First-principles data

crystal  case  functional  Zn-S distance [Å]
gaseous Zn(SMe)⁻  singlet, anion of: (methanethiolato)zinc  ωB97X-D3(BJ)  2.524
gaseous Zn(SH)  name: (sulfanyl)zinc  ωB97X-D3(BJ)  2.233